Simulation summary

orthorhombic Ba<sub>5</sub>Pd<sub>2</sub>Sn (space group Fmmm), Sr<sub>Ba</sub> center (site 3 of 3), sublattice concentration 1/20 by r2SCAN meta-GGA => substitution energy -0.09 eV
monoclinic CdCu<sub>5</sub>As<sub>2</sub>S<sub>6</sub>Se<sub>2</sub> (space group Pm), widely separated impurity pair by PET-OMAD-S (machine-learned potential) => binding energy E<sub>b</sub> of the defect pair (negative for attraction) -0.018 eV
tetragonal Co<sub>2</sub>AgAl<sub>2</sub> (space group I4/mmm) by DFT (PBEsol) => net spin moment 0.46 Bohr magnetons per atom
(1 0 1) tetragonal LaRhAsF surface (space group P4/nmm), 10.9 Å thick film by AM05 => work function φ 3.53 eV
(0001) rhombohedral TiCo<sub>3</sub> surface (space group R-3m), 18.4 Å thick film by r2SCAN meta-GGA (remark: doubtful) => density of states within about 0.2 eV of the Fermi energy 0.824 states/eV per atom, spin polarization near E<sub>F</sub> -73.17 %, largest local magnetic moment (spin contribution) 1.590 μB
tetragonal LaRh<sub>2</sub>CoB (space group P4/mmm), Co<sub>La</sub><sup>×</sup> center, 30-site supercell by DFT (PBEsol) => density of states within about 0.4 eV of the Fermi energy 0.707 states/eV per atom, spin polarization near E<sub>F</sub> -57.59 %, net magnetic moment of the simulation cell (spin only) 8.802 μB, largest local magnetic moment (spin contribution) 2.312 μB
Ra2AsI (space group R-3m), neutral I vacancy, 28-atom cell by r2SCAN meta-GGA => net magnetic moment of the simulation cell (spin only) 1 μB, largest local magnetic moment (spin contribution) 0.016 μB
rhombohedral RhPt<sub>3</sub>Al<sub>4</sub> (space group R3), Vac<sub>Rh</sub><sup>×</sup> center, 32-site supercell by r2SCAN+SOC => density of states within about 0.4 eV of the Fermi energy 0.352 states/eV per atom
Na2SnF6 (space group P-31m), Hg substituting for Na, 1 in 6 by HSE06 hybrid DFT (remark: doubtful: it includes the strain energy of another functional's geometry) => substitution energy 5.04 eV
tetragonal CaSc<sub>2</sub>In<sub>9</sub> (space group P4/mmm), Vac<sub>In</sub><sup>×</sup> center (site 2 of 4), 24-atom supercell, referenced to the pure elements by PET-OMAD-S (machine-learned potential) => formation enthalpy 1.00 eV
monoclinic ScIn<sub>6</sub>GaN<sub>8</sub> (space group C2/m), Sc<sub>In</sub><sup>×</sup> center (site 3 of 3), 32-atom supercell, referenced to the pure elements by mBEEF (remark: doubtful: it includes the strain energy of another functional's geometry) => formation enthalpy -4.53 eV
triclinic RbMnO<sub>2</sub> (space group P-1), S<sub>O</sub> center (site 4 of 6), sublattice concentration 1/12 by HSE06 hybrid DFT (remark: not the ground state) => computed largest energy gap near the Fermi level 2.743 eV, computed HOMO-LUMO gap 2.743 eV, net magnetic moment of the simulation cell (spin only) 24 μB, largest local magnetic moment (spin contribution) 3.454 μB
cubic TaMnCo<sub>2</sub> (space group Fm-3m) by MACE-MPA-0 (machine-learned potential) => polycrystalline shear modulus in the Voigt-Reuss-Hill approximation 60.80 GPa, Hill Young's modulus E<sub>H</sub> 165.8 GPa, elastic tensor component C<sub>11</sub> 229.1 GPa, elastic tensor component C<sub>12</sub> 188.4 GPa, elastic tensor component C<sub>44</sub> 121.3 GPa, ν<sub>VRH</sub> 0.363
trigonal AlB<sub>5</sub>N<sub>6</sub> (space group P3m1) by HLE16 => computed largest energy gap near the Fermi level 4.405 eV, computed HOMO-LUMO gap 4.405 eV
YPtP (space group P-6m2) by PET-MAD-S 1.6 (machine-learned potential) => cell volume per atom 19.0 Å3/atom
B2NP (space group Pmc21), (110) surface, 10.0 Å film by HSE12 => computed electronic band gap 2.13 eV
Fr3RbCu3Ag (space group Fmmm) by r2SCAN meta-GGA => formation energy 0.48 eV per atom
Ga3SiCP2N (space group Pm) by DFT (PBEsol) => formation energy -0.19 eV per atom
tetragonal ZrTiSn (space group I4/mmm) by r2SCAN meta-GGA (remark: doubtful) => formation energy -0.53 eV per atom
monoclinic BaRuO<sub>4</sub> (space group P2<sub>1</sub>/c) by PBEsol+DMFT => max. long-lived d moment (PM state) 1.279 μB, instantaneous d-shell moment (maximum over sites) 1.954 μB
(1 0 1) tetragonal Zr<sub>4</sub>NiAg surface (space group P4/mcc), 6.2 Å thick film by WC => density of states within about 0.2 eV of the Fermi energy 1.261 states/eV per atom
(0 1 0) monoclinic ordered Sc<sub>0.75</sub>Ga<sub>0.25</sub>N surface (space group C2/m), 7.8 Å thick film by HSE12+SOC => computed smallest valence-to-conduction band gap at the same k-point 2.189 eV
rhombohedral Zr<sub>2</sub>PS<sub>2</sub> (space group R-3m) by rVV10 => density of states within about 0.2 eV of the Fermi energy 0.412 states/eV per atom, polycrystalline shear modulus in the Voigt-Reuss-Hill approximation 29.33 GPa, Hill Young's modulus E<sub>H</sub> 74.19 GPa, elastic tensor component C<sub>11</sub> 149.3 GPa, elastic tensor component C<sub>12</sub> 41.43 GPa, elastic tensor component C<sub>13</sub> 19.96 GPa
Sc2In2S (space group R-3m), (11-20) surface, 8.7 Å film by DFT (PBEsol) => density of states within about 0.2 eV of the Fermi energy 0.729 states/eV per atom